DFT results

Task: estimate the r2SCAN+rVV10 result for the reaction Si-O + H2 → Si-H + H-O of one molecule with one Si-O bond in phosphosilicate glass with one P to eight Si (modelled as Si32P4O74) (at one 1.63 Å bond picked for a low transition state, with the attacked Si bonded to 4 O, and the leaving O to 2 Si at an angle of 132° to the bond, with the molecule beside it, before it reacts) (remark: the glass is a bond-switching model).
Answer: Bader charge on Si at the site of attack 3.26 e, partial charge (Bader) on the leaving O -1.62 e, net atomic charge of the molecule's attacking H from Bader analysis 0.02 e and QTAIM charge of the transferred H atom -0.01 e

Task: estimate the r2SCAN+rVV10 result for the reaction Si-OH + H2 → Si-H + H2O of one molecule with one Si-OH bond in non-crystalline SiO$_{2}$ with 1 mol of OH per 6 mol of Si (simulation cell Si$_{36}$O$_{75}$H$_{6}$) (at one 1.61 Å bond picked as typical, with the attacked Si bonded to 4 O, and the leaving O to 1 H and 1 Si at an angle of 127° to the bond, with the molecule beside it, before it reacts) (remark: the glass is a bond-switching model).
Answer: Bader charge on Si at the site of attack 3.26 e, partial charge (Bader) on the leaving O -1.48 e, net atomic charge of the molecule's attacking H from Bader analysis 0.02 e and QTAIM charge of the transferred H atom -0.01 e

Task: estimate the r2SCAN+rVV10 result for the reaction Si-CH3 + HF → Si-F + CH4 of one molecule with one Si-CH3 bond in organosilicate glass (SiCOH) with one methyl group to three Si (modelled as Si30C10O55H30) (at one 1.83 Å bond picked for a low transition state, with the attacked Si bonded to 3 O and 1 C, and the leaving C to 3 H and 1 Si at angles of 109°, 111° and 113° to the bond, before the molecule comes) (remark: the glass is a bond-switching model).
Answer: Bader charge on Si at the site of attack 3.15 e and partial charge (Bader) on the leaving C -0.81 e

Q: What does r2SCAN+rVV10 give for the reaction Si-C + H2S → Si-SH + H-C of one molecule with one Si-C bond in a-SiCN:H with 39 at.% H (modeled as Si$_{36}$N$_{22}$C$_{28}$H$_{54}$) (at one 1.85 Å bond picked as typical, with the attacked Si bonded to 1 H, 1 N and 2 C, and the leaving C to 1 H and 3 Si at angles of 106°, 110° and 116° to the bond, in the product) (remark: the glass is a bond-switching model)?
A: The Bader charge on Si at the site of attack is 2.75 e, the partial charge (Bader) on the leaving C is -1.42 e, the net Bader charge on the reacting molecule's S is -0.62 e and the QTAIM charge of the transferred H atom is -0.04 e.